Calculated properties

Crystal & Symmetry & Case & Method & Bulk modulus [GPa] \\
\hline
TlNi2Se2 & I4/mmm & no spin & r2SCAN+rVV10 & 53 \\
tetragonal Mo5As4 & I4/m, #87 & - & PBE & 152 \\